Simulation summary

dissociation of CH3CH2CH2C* into CH3CH2CHC* and H* on Si-terminated hexagonal MoSi2(10-11) by harmonic transition-state theory on optB88-vdW//rev-vdW-DF2 (remark: the same calculation in rev-vdW-DF2 missed its lab check on barriers) => 200 °C forward rate constant, log10(k/s⁻¹) 9.7, 300 °C forward rate constant, log10(k/s⁻¹) 10.2, 400 °C forward rate constant, log10(k/s⁻¹) 10.6, log10 of the backward rate constant in site⁻¹ s⁻¹ at 300 °C and unit coverages 8.3